Crystal & Case & Method & Remark & Harmonic wavenumber of the lowest mode in the band [cm-1] & ν̃_harm of the band's highest-wavenumber component [cm-1] \\
\hline
CH₃–Si(111) with one CH₃ on every atop site & band of the umbrella of CH3 bonded to Si (9 modes per cell), 1.2 nm² supercell & r2SCAN+rVV10 & - & 1231 & 1269 \\
a-SiO₂ surface at a coverage of 4.1 OH/nm² & band of the rock of CH3 bonded to N (the lower in wavenumber of 2 such; 4 modes per cell) at the reacting site after the step O-H* + Hf(NEtMe)4 → O-Hf(NEtMe)3* + HNEtMe, 1.5 nm² supercell & r2SCAN+rVV10 & such values missed their lab check in r2SCAN+rVV10; one small patch, and a learned potential made the glass; the product may have lower forms & 1106 & 1130 \\